{"formula": "Mg3Y3PtCu2", "sg": "P-62m", "case": "at 8 GPa", "xc": "WC", "N(E) within ~0.2 eV of EF [states/eV per atom]": 0.966}